Computed values

Q: What does PET-OMat-S (machine-learned potential) give for Cs₃Ag₂Cl₃IBr (No. 119) (remark: doubtful: the cell and its end members may not have kept one structure)?
A: The mixing energy relative to Cs₃Ag₂Cl₃Br₂ and Cs₃Ag₂Cl₃I₂ in the I4/mmm structure is -1.625 meV atom⁻¹.